Within DFT-r2SCAN, hexagonal TiCo<sub>6</sub>Ge<sub>6</sub> (titanium cobalt germanide) (P6/mmm) is found to have a ΔH<sub>f</sub> of -0.14 eV per atom.